DFT results

α-cristobalite SiO₂(101) terminated by 4.9 non-geminal single silanol groups per nm², reaction O-SiMe3* + WF6 → O-WF5* + SiMe3F (inhibitor's displacement; following O-H* + SiMe3(NMe2) → O-SiMe3* + HNMe2; the grafted Si is bonded to one O of the surface), A = 1.63 nm² per surface cell by transition-state theory on HSE06-D3(BJ)//r2SCAN+rVV10 (remark: not checked against measurements; a higher saddle may lie on the way) → log10 of the rate constant of crossing the barrier in s⁻¹ (from the adsorbed state, 300 °C) -8.0, log10 of the rate constant of crossing the barrier in s⁻¹ (from the adsorbed state, 400 °C) -5.4
Si(111), with one H on each top Si atom, etch step (*Si)GeHCl2 + HF(g) + H2O(g) → *SiH + GeHCl2F(g) + H2O(g) (HF breaking the last Ge-Si back bond, with H2O as the proton's relay), 1.15 nm² cell by transition-state theory on RPBE//r2SCAN+rVV10 (remark: r2SCAN+rVV10 missed its lab check on barriers) → log10 of the rate constant of crossing the barrier in s⁻¹ (from the adsorbed state, 25 °C) -25.8, log10 of the rate constant of crossing the barrier in s⁻¹ (from the adsorbed state, 250 °C) -10.1
(001)-oriented silicon with an otherwise bare 2×1 surface and rebonded SB step edges, reaction H* + H* → H2(g) (recombinative desorption) at the two atoms of the upper terrace's last dimer (Si-H and Ge-H), A = 4.73 nm² per surface cell by transition-state theory on HSE06-D3(BJ)//r2SCAN+rVV10 (remark: r2SCAN+rVV10 missed its lab check on barriers; its electronic state is in doubt; the steps were kept buckled, though a level form with spins is lower in some methods) → log10 of the rate constant of crossing the barrier in s⁻¹ (400 °C) -2.4, log10 of the rate constant of crossing the barrier in s⁻¹ (600 °C) 1.3, log10 of the rate constant of crossing the barrier in s⁻¹ (800 °C) 3.6, log10 of the rate constant of crossing the barrier in s⁻¹ (1000 °C) 5.2